Simulation summary

Formula  Theory  Remark  Film-normal component of the film material's bulk static dielectric tensor  Optical dielectric constant of the film's bulk crystal along the film normal
SrZrO3(010) [Pnma]/Al(100) [Fm-3m] stack  r²SCAN+rVV10  this method missed its lab check  36.0  4.25
YOF(0001) [R-3m]/Ir(100) [Fm-3m] stack  r²SCAN+rVV10  this method missed its lab check  11.3  3.11